DFT results

GGA-PBEsol run on kesterite-type CZGS, substitutional As impurity at the Ge site, substituted fraction x = 1/4 finished: ΔE_sub = 1.5 eV
GGA-PBEsol run on KCu₂TaSe₄ (space group Pm, No. 6), neutral Ar at an interstitial site, 32-atom supercell finished: computed largest energy gap near the Fermi level = 1.647 eV, computed E_LUMO − E_HOMO = 1.647 eV
r²SCAN run on Cu₂HgSiSe₂Te₂ (1 1 0) surface (space group Fmm2, No. 42), 11.8 Å thick finished: mean nearest-neighbour (NN) spacing = 2.425 Å, z_max − z_min of the slab's atomic positions = 11.72 Å, minimum interatomic distance = 2.238 Å
WC run on GaAl₃N₂As₂ (space group Pm, No. 6) finished: average DOS within approximately ±0.4 eV of the Fermi level = 0.051 states/eV per atom